First-principles data

compound	symmetry	case	method	remark	computed band gap [eV]
orthorhombic TaWAu<sub>8</sub>	Cmmm, no. 65	-	rev-vdW-DF2	-	0.00
TiGa	P4/mmm	-	r2SCAN meta-GGA	-	0.00
orthorhombic InAl<sub>3</sub>N<sub>4</sub>	Amm2, no. 38	uniaxial strain ε = -0.8% along [100]	B1WC	-	3.09
hexagonal CaAgSb	P6<sub>3</sub>mc, no. 186	-	r2SCAN meta-GGA	-	0.39
monoclinic GaAlS<sub>2</sub>Se	Cm, no. 8	uniaxial strain ε = +1.2% along [010]	evGW@r2SCAN	-	3.82
Be3HgTe4	P-43m	+1.5% biaxial strain in the (110) plane	HSE06 hybrid DFT	-	1.69
LaScTa2O8 (lanthanum scandium tantalum oxide)	#5	ε_biax = -2% in the (100) plane	HSE06 hybrid DFT	-	5.36
rhombohedral Zr<sub>2</sub>CrFe<sub>3</sub>	R-3m, no. 166	-	HSE06 hybrid DFT	not the ground state	0.00
tetragonal Nb<sub>2</sub>WAl	P4/mmm, no. 123	-	HSE06 hybrid DFT	-	0.00
sulvanite-type Cu<sub>3</sub>TaTe<sub>4</sub>	-	-	HSE06 hybrid DFT	-	1.81
orthorhombic HfNbMo	Imma, no. 74	-	r2SCAN+SOC	-	0.00
In2AlN3	P-3m1	at 9 GPa	GLLB-SC	-	2.48
thortveitite-type Sc<sub>2</sub>Ge<sub>2</sub>O<sub>7</sub>	C2/m, no. 12	biaxially strained by +1.5% in the (100) plane, cell otherwise fixed	HSE06 hybrid DFT	-	6.11
trigonal Ga<sub>6</sub>N<sub>5</sub>P	P31m, no. 157	keeping the Al<sub>6</sub>N<sub>5</sub>P lattice	r2SCAN0	-	4.00
monoclinic MgSc<sub>2</sub>HfN<sub>4</sub>	P2/m, no. 10	uniaxial strain ε = +1% along [100]	HISS+SOC	-	1.22
orthorhombic ZnLa<sub>2</sub>	Cmcm, no. 63	-	HSE06 hybrid DFT	-	0.00